Simulation summary

## pristine RuAl(110), surface Ru atom (bonded to 6 Al and 4 Ru, and to Cl of the adsorbate; 0.1 Å above the adsorbate-free surface's top heavy atom) beside intact adsorbed PCl3, adsorbed at an areal density of 1.00/nm²
RPBE ΔSCF on r²SCAN+rVV10 geometries results
remark: its lab check passed, but had no case like this; at best metastable, as a reacted form is lower
ruthenium 3d5/2 core-electron binding energy shift (ΔCEBE) from the same level in the substrate: 0.10 eV